First-principles data

We ran r2SCAN on Na₂Li₂ZnTeO₆ (space group C2/m, monoclinic) and found that its ΔEf is -1.75 eV atom⁻¹.
We ran r2SCAN+rVV10 on GaAlSe₃ (space group Cc, monoclinic) and found that its ΔEf is -0.83 eV atom⁻¹.
We ran r2SCAN+rVV10 on WSeCl₄ (space group I4, tetragonal) and found that its ΔEf is -0.94 eV atom⁻¹.
When Hf₂Bi (space group I4/mmm, tetragonal) is calculated with r2SCAN, the ΔEf is -0.17 eV atom⁻¹.